Calculated properties

rhombohedral In$_5$Ga$_2$PAs$_6$ (R3m, no. 160) was studied in DFT-PBEsol, where its a-axis lattice constant equals 4.200 Å, its unit-cell parameter c equals 72.15 Å, its density equals 5.396 g/cm3, its mean distance to the closest neighbouring atom equals 2.545 Å, its minimum first-shell distance around As equals 2.452 Å and its first-shell As bond distance (max.) equals 2.639 Å.

Within DFT-PBE, antifluorite dilithium sulfide (Fm$\bar{3}$m, no. 225) (+1.2% isotropic strain within the (110) plane) is found to have a lowest ω$_{opt}$(Γ) (< 0 if imaginary) of 300.3 1/cm and a ⟨ε$_∞$⟩ of 3.874.

Within HSE06@PBE, rhombohedral MgCd$_2$Zn$_3$O$_6$ (R3, no. 146) is found to have a calculated smallest valence-to-conduction band gap at the same k-point of 2.147 eV.

Within DFT-r2SCAN, tetragonal ordered ZrGe$_{0.5}$Si$_{0.5}$O$_4$ (I$\bar{4}$, no. 82) is found to have a ΔH$_f$ of -3.11 eV atom⁻¹.